| formula | symmetry | method | remark | result |
|---|---|---|---|---|
| NaLaTe₂ | R3̄m | PBEsol | - | directionally averaged hole effective mass (harmonic mean) 0.789 m₀; Hill-averaged shear modulus GH 16.13 GPa; E_VRH 40.82 GPa; elastic stiffness constant C11 59.40 GPa; elastic stiffness constant C12 18.14 GPa |
| B₅P₄Sb | Imm2 | r2SCAN | - | directionally averaged hole effective mass (harmonic mean) 0.334 m₀ |
| Sr₂SCl₂ | R3̄m | r2SCAN+D4 | - | directionally averaged hole effective mass (harmonic mean) 1.288 m₀ |
| Na₂TlPS₄ | I4̄2m | SG4 | doubtful | directionally averaged hole effective mass (harmonic mean) 0.754 m₀ |
| SrNa₂SiS₃Se | Cm | TASK | - | directionally averaged hole effective mass (harmonic mean) 1.156 m₀ |
| HfZrSnS₆ | Cm | vdW-DF3-opt1 | - | directionally averaged hole effective mass (harmonic mean) 0.663 m₀; mixing enthalpy with respect to C2/m Zr₂SnS₆ and C2/m Hf₂SnS₆ 0.191 meV/atom |
| Ge2BiNbO6 | R3 | r2SCAN | - | directionally averaged hole effective mass (harmonic mean) 0.783 m₀ |
| BeZnS₂ | P4̄m2 | PBEsol | - | directionally averaged hole effective mass (harmonic mean) 0.433 m₀; Hill-averaged shear modulus GH 46.60 GPa; E_VRH 118.9 GPa; elastic stiffness constant C11 157.6 GPa; elastic stiffness constant C12 36.38 GPa |
| AlPSnS | P3m1 | r2SCAN+D3(BJ) | - | directionally averaged hole effective mass (harmonic mean) 0.429 m₀ |
| Cd₂ZrO₄ | Imma | vdW-DF3-opt2 | - | directionally averaged hole effective mass (harmonic mean) 1.489 m₀ |
| Zn4Te3Se | Amm2 | BEEF-vdW | - | directionally averaged hole effective mass (harmonic mean) 0.265 m₀ |
| CsInBiH | P3m1 | r2SCAN+D3(BJ)-ATM | doubtful: the gap is so narrow that the bands may be inverted | directionally averaged hole effective mass (harmonic mean) 0.068 m₀ |
| Ca₃AsFBr₂ | P4/mmm | MS2 | - | directionally averaged hole effective mass (harmonic mean) 0.411 m₀ |
| Cs₂Ag₂ZnHgSe₄ | C222 | HSE03+SOC | - | directionally averaged hole effective mass (harmonic mean) 0.495 m₀; ω_max(Γ) of the simulation cell 165.2 cm-1 |
| NaLiZnSnSe₄ | Pc | r2SCAN | - | directionally averaged hole effective mass (harmonic mean) 0.595 m₀ |
| HgCd2Zn3Te6 | P3m1 | r2SCAN | - | directionally averaged hole effective mass (harmonic mean) 0.211 m₀ |
| AgSrCO₃F | P6̄m2 | r2SCAN | doubtful | directionally averaged hole effective mass (harmonic mean) 1.949 m₀ |
| barium aluminum niobate | Fm3̄m | HSE06 | doubtful | directionally averaged hole effective mass (harmonic mean) 1.182 m₀ |
| Al₅P₂AsBi₂ | I4̄m2 | LDA | doubtful | directionally averaged hole effective mass (harmonic mean) 0.190 m₀ |
| Be2CdPbSe4 | I-4 | PBEsol | - | directionally averaged hole effective mass (harmonic mean) 0.507 m₀; elastic stiffness constant C11 89.71 GPa; elastic stiffness constant C12 49.51 GPa; elastic stiffness constant C13 48.54 GPa; elastic stiffness constant C33 47.52 GPa |
| ScIn₂Ga₂N₅ | R3m | mBEEF | - | directionally averaged hole effective mass (harmonic mean) 0.465 m₀ |
| FrCsRb₂Pt₂H₄ | Amm2 | r2SCAN | doubtful | directionally averaged hole effective mass (harmonic mean) 1.120 m₀ |
| CsAgCaH₄ | I4mm | PBEsol | - | directionally averaged hole effective mass (harmonic mean) 0.750 m₀ |
| CaMg₂P₂O₈ | P3̄ | r2SCAN | doubtful | directionally averaged hole effective mass (harmonic mean) 4.124 m₀ |